AlMgScO4 (No. 74) by DFT (LDA) => computed band gap 4.19 eV
HZO (No. 115), neutral Zr self-interstitial (Zr_i), 24-site supercell by PBE0@PBE => computed largest gap near EF 3.188 eV, computed gap between the highest occupied and lowest unoccupied levels 2.160 eV
indium monoselenide (No. 160) by DFT (LDA) (remark: doubtful: the gap is so narrow that the bands may be crossed or inverted) => computed smallest direct gap 0.119 eV [experimental value: smallest direct gap 1.35 eV (rhombohedral)]
gallium arsenide, Al replacing Ga (Al_Ga), 1 of 16 replaced by DFT-PBEsol => cell parameter a 5.690 angstrom, mean dopant-site bond length (CN = 4) 2.459 angstrom, lattice volume change on a per-atom basis 0.008 %
BaThTe4 (C2/m), (110) surface, 17.1 Å film by r²SCAN+D4 (remark: doubtful: the gap is so narrow that the bands may be crossed or inverted) => computed band gap 0.02 eV
PbGe7 (P3m1), neutral Pb vacancy, 32-atom cell by DFT-PBE => avg. 1NN radial relaxation around the defect (+ outward, − inward) -0.656 angstrom, greatest distance moved by any host atom 0.785 angstrom
ferroelectric lithium niobate (No. 161) by PBE0@PBE => computed largest gap near EF 6.165 eV, computed gap between the highest occupied and lowest unoccupied levels 6.165 eV [experimental value: band gap 4.0 eV (approximate)]
Ni3RuSi8 (No. 65), neutral Ni self-interstitial (Ni_i), 24-site supercell by DFT-r2SCAN => N(E) within ~0.4 eV of EF 0.246 states/eV per atom